Computed values

Task: estimate the LDA (VWN) result for Pb3GeSe4 (I4/mmm) (remark: doubtful: it includes the strain energy of another functional's geometry).
Answer: PbSe–GeSe mixing energy (I4/mmm endmembers as reference) 41.21 meV per atom